Computed values

Ga<sub>6</sub>Fe<sub>6</sub>U in #71; DFT (r2SCAN); states at the Fermi level per eV per atom of its element (U 6d) 0.46; states at the Fermi level per eV per atom of its element (U 5f) 1.41; states at the Fermi level per eV per atom of its element (Fe 3d) 0.66; states at the Fermi level per eV per atom of its element (Ga 4s) 0.032; states at the Fermi level per eV per atom of its element (Ga 4p) 0.29
Cs2RbAg2Br7 in I4/mmm; r²SCAN+rVV10; states at the Fermi level per eV per atom of its element (Ag 4d) 0.29; states at the Fermi level per eV per atom of its element (Br 4p) 0.22
Ti4AuInN2 in P-6m2; DFT (r2SCAN); states at the Fermi level per eV per atom of its element (Ti 3d) 0.86; states at the Fermi level per eV per atom of its element (Au 5d) 0.21; states at the Fermi level per eV per atom of its element (In 5s) 0.012; states at the Fermi level per eV per atom of its element (In 5p) 0.14; states at the Fermi level per eV per atom of its element (N 2p) 0.051
RhBiGeO<sub>6</sub> in #163; DFT (r2SCAN); states at the Fermi level per eV per atom of its element (Bi 6s) 0.018; states at the Fermi level per eV per atom of its element (Bi 6p) 0.022; states at the Fermi level per eV per atom of its element (Rh 4d) 0.66; states at the Fermi level per eV per atom of its element (Ge 4s) 0.004; states at the Fermi level per eV per atom of its element (Ge 4p) 0.013; states at the Fermi level per eV per atom of its element (O 2p) 0.12
ZnPtSr in #129; DFT (r2SCAN); states at the Fermi level per eV per atom of its element (Sr 4d) 0.19; states at the Fermi level per eV per atom of its element (Pt 5d) 0.11; states at the Fermi level per eV per atom of its element (Zn 3d) 0.002
SrGaSn in P-6m2; DFT (r2SCAN); states at the Fermi level per eV per atom of its element (Sr 4d) 0.47; states at the Fermi level per eV per atom of its element (Ga 4s) 0.072; states at the Fermi level per eV per atom of its element (Ga 4p) 0.28; states at the Fermi level per eV per atom of its element (Sn 5s) 0.052; states at the Fermi level per eV per atom of its element (Sn 5p) 0.18
Nb<sub>2</sub>BAs in #194; DFT (r2SCAN); states at the Fermi level per eV per atom of its element (Nb 4d) 0.42; states at the Fermi level per eV per atom of its element (B 2p) 0.12; states at the Fermi level per eV per atom of its element (As 4s) 0.019; states at the Fermi level per eV per atom of its element (As 4p) 0.17
ZnMn<sub>4</sub>C<sub>2</sub>As in #187; DFT (r2SCAN); states at the Fermi level per eV per atom of its element (Mn 3d) 0.39; states at the Fermi level per eV per atom of its element (Zn 3d) 0.008; states at the Fermi level per eV per atom of its element (C 2p) 0.032; states at the Fermi level per eV per atom of its element (As 4s) 0.031; states at the Fermi level per eV per atom of its element (As 4p) 0.092
ordered La<sub>2</sub>AgGa<sub>0.5</sub>Al<sub>0.5</sub> in #166; DFT (r2SCAN); states at the Fermi level per eV per atom of its element (La 5d) 1.17; states at the Fermi level per eV per atom of its element (La 4f) 0.090; states at the Fermi level per eV per atom of its element (Ag 4d) 0.11; states at the Fermi level per eV per atom of its element (Ga 4s) 0.021; states at the Fermi level per eV per atom of its element (Ga 4p) 0.69; states at the Fermi level per eV per atom of its element (Al 3p) 0.66
NiZr3S6 in R-3; DFT (r2SCAN); states at the Fermi level per eV per atom of its element (Ni 3d) 1.01; states at the Fermi level per eV per atom of its element (Zr 4d) 0.54; states at the Fermi level per eV per atom of its element (S 3p) 0.090
TaMgB<sub>4</sub> in #191; DFT (r2SCAN); states at the Fermi level per eV per atom of its element (Ta 5d) 0.72; states at the Fermi level per eV per atom of its element (B 2p) 0.16
HfAuN in #59; DFT (r2SCAN); states at the Fermi level per eV per atom of its element (Au 5d) 0.035; states at the Fermi level per eV per atom of its element (Hf 5d) 0.14; states at the Fermi level per eV per atom of its element (N 2p) 0.037